Simulation summary

- CsLuO₂ (R-3m): PET-MAD-S 1.6 (machine-learned potential) (remark: without LO-TO splitting) highest-frequency Γ mode without LO–TO splitting 462 1/cm
- KNaTeBr₆ (P312): DFT (PBEsol) elastic constant C33 9.31 GPa, elastic constant C44 4.64 GPa, VRH Poisson's ratio 0.346, longitudinal wave velocity of the polycrystalline aggregate 2.001 km/s, S-wave velocity of the polycrystalline material 0.972 km/s, Debye temperature Θ_D from the average sound velocity 98.40 K
- Sc₂ZrIn (P4/mmm), +1% (001) biaxial strain: DFT (r2SCAN) lowest optical-branch frequency at the BZ center (negative for an imaginary mode) 111.2 1/cm
- CuAgGe₂N₂O₂ (Pm): r2SCAN+D3(BJ)-ATM ε(0) 8.3
- Ga₃AlN₃As (Pm), -2.4% (001) biaxial strain: SevenNet-0 (machine-learned potential) (remark: doubtful: it relaxed to a cell whose proportions differ from the given one's by over 8%) strain energy E_s -0.548 meV per atom, mean in-plane normal stress in the tension-positive convention -0.254 GPa
- Y₆SnSiC₂ (Fm-3m): MACE-MPA-0 (machine-learned potential) cell volume per atom 22.9 A^3/atom
- CdHg₃ZnSe₅ (Imm2): DFT (r2SCAN) cell volume per atom 27.9 A^3/atom
- Nb2Ag (I4/mcm), on the lattice of Nb2Pd: DFT (r2SCAN) avg. NN distance r_NN 2.584 angstrom, average distance from the Ag site to its 10 nearest neighbors 2.729 angstrom